Calculated properties

| formula | space group | theory | remark | result |
|---|---|---|---|---|
| Cs$_{2}$AgAs | Cmcm | DFT-PBEsol | - | directionally averaged hole effective mass (harmonic mean) 0.979 m_e; Voigt–Reuss–Hill shear modulus 7.09 GPa; E$_{Hill}$ 18.83 GPa; Poisson's ratio ν$_{H}$ in the Hill approximation 0.329; longitudinal wave speed c$_{L}$ in a polycrystal 2.286 km s⁻¹ |
| PbZn$_{4}$SeTe$_{4}$ | R3m | DFT (r2SCAN) | - | directionally averaged hole effective mass (harmonic mean) 0.345 m_e |
| Ba$_{4}$PTe$_{2}$I | I4/mmm | DFT-PBEsol | - | directionally averaged hole effective mass (harmonic mean) 0.538 m_e; Voigt–Reuss–Hill shear modulus 16.57 GPa; E$_{Hill}$ 42.09 GPa; c$_{11}$ 76.32 GPa; c$_{12}$ 8.91 GPa |
| CdGeTeO$_{6}$ | P312 | BEEF-vdW | doubtful | directionally averaged hole effective mass (harmonic mean) 4.398 m_e |
| CsRbTeF$_{6}$ | P3 | DFT (LDA) | doubtful | directionally averaged hole effective mass (harmonic mean) 3.268 m_e |
| BaCaPH | P6$_{3}$mc | DFT (r2SCAN) | - | directionally averaged hole effective mass (harmonic mean) 1.737 m_e |
| Na3TaSSe3 | R3m | DFT (LDA) | doubtful | directionally averaged hole effective mass (harmonic mean) 3.696 m_e |
| Ba$_{4}$Li$_{3}$AgSb$_{4}$ | Imm2 | TASK | - | directionally averaged hole effective mass (harmonic mean) 0.292 m_e |
| CaMg$_{2}$N$_{2}$O$_{8}$ | P$\bar{3}$ | DFT-PBEsol | doubtful | directionally averaged hole effective mass (harmonic mean) 3.344 m_e |
| Cu$_{2}$SnBr$_{6}$ | R$\bar{3}$ | r2SCAN+D3(BJ)-ATM | doubtful | directionally averaged hole effective mass (harmonic mean) 2.875 m_e |
| Ba$_{2}$HgO$_{2}$Br$_{2}$ | C2/m | MN15-L | doubtful | directionally averaged hole effective mass (harmonic mean) 3.016 m_e |
| LaYMo2N6 | Pm | AM05 | doubtful | directionally averaged hole effective mass (harmonic mean) 1.303 m_e |